Computed values

gallium monosulfide, two-dimensional (2D) nanosheet by HSE06@PBE → IP 6.7 eV
silicon dioxide, (0001) surface slab, about 7 Å thick, with Se for the outermost O by PBEsol → IP 6.4 eV
Pb4SeS3, sheet by LDA → IP 4.7 eV
Ga2TeSe [R3m], two-dimensional (2D) nanosheet, 1 layer by HSE06@PBE (remark: doubtful) → IP 5.4 eV
HfO2, (001) film, about 10 Å thick by HSE06@PBE → IP 7.1 eV
Cd4S3Se [P3m1], (11-20) surface, 10.6 Å film by AM05 → IP 5.9 eV
GeSiO4 [P-421m], (001)-oriented surface, 16.7 Å film by revPBE → IP 6.1 eV
In2Ga4SeS5, two-dimensional (2D) nanosheet by PBEsol (remark: doubtful) → IP 6.0 eV